## In2GaN3 (space group P3m1), neutral missing Ga atom (site 1 of 2), 36-atom host supercell
DFT-PBEsol results
remark: doubtful: the moment doesn't fit the electron count, so bands are partly filled on this k-mesh
net spin magnetisation per cell: 2.75 μB
largest on-site spin moment: 0.469 μB